* second saddle point on the aqueous OH⁻/N(CH3)4⁺ cleavage path of the Si-N bond of Si(CH2SiH3)(OH)2-NHSiH3 (cluster model of SiCN), OH⁻ attacking, 3 further explicit waters, etchant at 1 mol/L, its parts already together, associative path; at this point: H transfer: B3LYP-D4/C-PCM Si-N distance (bond to the leaving group) 1.944 Å, magnitude of the imaginary frequency 1059 cm-1
* fourth transition state in the aqueous cleavage of the Si-N bond of Si(NH2)F2-N(SiH3)2 (a cluster model of silicon nitride) by H3PO4 with H3O⁺, 3 further explicit waters, etchant at 1 mol/L, its parts already together, associative path; at this point: H transfer: B3LYP-D4/C-PCM Si-N distance (bond to the leaving group) 1.949 Å, magnitude of the imaginary frequency 480 cm-1
* third intermediate in the aqueous cleavage of the Si-N bond of Si(SiH3)2(NH2)-NHSiH3 (a cluster model of silicon-rich nitride) by HF2⁻, 3 further explicit waters, etchant at 1 mol/L, associative path; at this point: adduct: B3LYP-D4/C-PCM Si-N distance (bond to the leaving group) 2.035 Å
* the first transition state in the aqueous cleavage of the Si-N bond of SiF3-N(SiH3)2 (a cluster model of silicon nitride) by acid hydrolysis with H3O⁺, 1 further explicit water, etchant at 1 mol/L, associative path; at this point: Si-O forms: B3LYP-D4/C-PCM Si-N distance (bond to the leaving group) 1.685 Å, magnitude of the imaginary frequency 100 cm-1, Si-O distance (forming bond) 2.358 Å, angle between the forming bond and the bond to the leaving group 83 degrees
* initial intermediate of Si-N bond cleavage by H₂O in the silicon nitride cluster SiF3-NHSi(OH)3 in water, 3 further explicit waters, in pure water, associative path; at this point: adduct: B3LYP-D4/C-PCM Si-N distance (bond to the leaving group) 1.719 Å, Si-O distance (new bond) 1.730 Å, angle between the new bond and the bond to the leaving group 123 degrees
* the second transition state in the aqueous cleavage of the Si-N bond of Si(OSiH3)3-NHSiH3 (a cluster model of silicon oxynitride) by HF with H3PO4, 3 further explicit waters, etchant at 1 mol/L, its parts already together, associative path; at this point: Si-N breaks: B3LYP-D4/C-PCM Si-N distance (bond to the leaving group) 2.493 Å, magnitude of the imaginary frequency 173 cm-1
* intermediate in the aqueous cleavage of the Si-N bond of Si(OPO(OH)2)(OH)2-NHSiH3 (a cluster model of nitride in phosphoric acid) by water (helped by NH3), 3 further explicit waters, etchant at 1 mol/L, associative path; at this point: adduct: B3LYP-D4/C-PCM Si-N distance (bond to the leaving group) 2.039 Å
* third transition state in the aqueous cleavage of the Si-N bond of SiF3-N(SiH3)2 (a cluster model of silicon nitride) by water (helped by acetic acid), 3 further explicit waters, etchant at 1 mol/L, associative path; at this point: H transfer: B3LYP-D4/C-PCM Si-N distance (bond to the leaving group) 1.820 Å, magnitude of the imaginary frequency 996 cm-1